InTaOBr4 (C2); hybrid DFT (HSE06); calculated minimum direct energy gap 1.90 eV
PbI2 (P21/m); hybrid DFT (HSE06); calculated minimum direct energy gap 3.01 eV; vs experimental value: PbI2 (P-3m1): band gap = 2.3 eV
PdPtAl4 (P4/mmm); DFT (r2SCAN); D_calc 6.61 g cm⁻³; ΔE vs. competing phases 25 meV/atom; cohesive energy per atom 4.82 eV per atom; electronic density of states at the Fermi level N(EF) 0.37 per eV per atom
MgCuAl (Imma); DFT (PBEsol); formation energy per atom -0.18 eV per atom
CsK2P (Fm-3m); the Wannier-Mott model (on r2SCAN's masses and permittivity); exciton radius in the hydrogenic Wannier-Mott model 11.0 angstrom; Wannier-Mott exciton binding energy 0.112 eV
NaAu4Hg (F-43m), wavelength: 633, thickness: 10; DFT (r2SCAN); lowest plasma energy Ep over electric-field directions 4.35 eV; reflectance at 633 nm 64 %; −ε1/ε2 at 633 nm 0.32; L* 82; a* (CIE 1976 L*a*b*) 2; b* color value (+ yellow, − blue) 3
Li2CdGeS4 (I-4); hybrid DFT (HSE06); calculated minimum direct energy gap 3.70 eV; vs experimental value: Li2CdGeS4 (Pmn21): band gap = 3.1 eV
YSn (P63/mmc); a learned potential, quasi-harmonic to first order, on a structure that the potential relaxed and DFT didn't; average linear thermal expansion coefficient at 300 K (machine-learning potential) 10.9 ppm/K; average Grüneisen parameter at 300 K from a machine-learning potential 1.55; thermal pressure coefficient at 300 K from a machine-learning potential 2.10 MPa/K; αa(300 K) from a machine-learned interatomic potential 6.9 ppm/K; linear thermal expansivity parallel to b at T = 300 K (machine-learned force field) 6.9 ppm/K; thermal expansion coefficient along the c axis at 300 K from a machine-learned potential 19.0 ppm/K
TiGe2O6 (P42/mnm); DFT (r2SCAN); volume 9.7 Å^3/atom
Li2CuP (P63/mmc); DFT (r2SCAN); room-temperature resistivity 29.1 μΩ cm
Mg(N3)2 (Pnnm); hybrid DFT (HSE06); calculated minimum direct energy gap 5.11 eV
Ba2Ti3O8 (P4bm); DFT (r2SCAN); D_calc 4.21 g cm⁻³; ΔE vs. competing phases 88 meV/atom; cohesive energy per atom 6.46 eV per atom; vs experimental value: Ba2Ti3O8 (phase not stated): density = 5.91 g/cm³
CsGeI3 (Amm2); r2SCAN+rVV10; total magnetic moment per atom 0.00 μB/atom
Zr3O4F4 (P-43m); r2SCAN, for one domain at 0 K; abs(d33) 0.0 pC/N
Ti2TcPd (Fm-3m); DFT (PBEsol); Allen–Dynes logarithmic average frequency 19.4 meV; clean-limit London penetration depth 49 nm; superconducting coherence length in the clean limit 1245 nm; electron–phonon coupling constant times mean square phonon energy 191 meV²
half-Heusler LiZnP; hybrid DFT (HSE06); calculated minimum direct energy gap 2.51 eV; D_calc 3.64 g cm⁻³; ΔE vs. competing phases -129 meV/atom